Calculated properties

Formula & Space group & Case & Theory & Result \\
\hline
TiHf6C5N2 & Cm & - & HSE03 & density of electronic states g(E) within roughly 0.4 eV on either side of the Fermi level 0.160 states/eV per atom \\
A15 AuTa3 & - & - & DFT (LDA) & density of electronic states g(E) within roughly 0.4 eV on either side of the Fermi level 1.123 states/eV per atom \\
Sn2Ta & Fddd & - & MGGAC & density of electronic states g(E) within roughly 0.4 eV on either side of the Fermi level 0.471 states/eV per atom \\
Sn3Pt2 & P6_3/mmc & vanadium at the Sn position (6-fold site), 16.7% V-doped & N12 & density of electronic states g(E) within roughly 0.4 eV on either side of the Fermi level 0.598 states/eV per atom; degree of spin polarisation around EF 22.64 %; cell spin magnetic moment 0.984 μB; max. atomic spin moment ms 1.197 μB \\
In3Ni2 & P-3m1 & - & r2SCAN+rVV10 & density of electronic states g(E) within roughly 0.4 eV on either side of the Fermi level 0.328 states/eV per atom \\
MoNbTi & P3m1 & - & vdW-DF2 & density of electronic states g(E) within roughly 0.4 eV on either side of the Fermi level 1.169 states/eV per atom \\
PdPt8CaSr2 & C2/m & - & r2SCAN+SOC & density of electronic states g(E) within roughly 0.4 eV on either side of the Fermi level 0.592 states/eV per atom \\
AgPtF6 & P-31c & neutral Pt vacancy defect, 48-atom host supercell & hybrid DFT (HSE06) & density of electronic states g(E) within roughly 0.4 eV on either side of the Fermi level 0.327 states/eV per atom \\
Os2LaB2 & Fddd & Ga at the B position, 1 in every 12 substituted & hybrid DFT (HSE06) & density of electronic states g(E) within roughly 0.4 eV on either side of the Fermi level 0.312 states/eV per atom \\
Rh3Ga4 & R-3m & neutral Rh vacancy (11-fold site), 28-atom cell & HISS & density of electronic states g(E) within roughly 0.4 eV on either side of the Fermi level 0.285 states/eV per atom \\
Sc3GeN & Cmcm & Bi substituting for Sc (14-fold site), 1 in 18 & DFT (LDA) & density of electronic states g(E) within roughly 0.4 eV on either side of the Fermi level 0.688 states/eV per atom \\
Pd3S & Cmcm & Sb at the Pd position (9-fold site), 1 in every 24 substituted & DFT (PBEsol) & density of electronic states g(E) within roughly 0.4 eV on either side of the Fermi level 0.537 states/eV per atom \\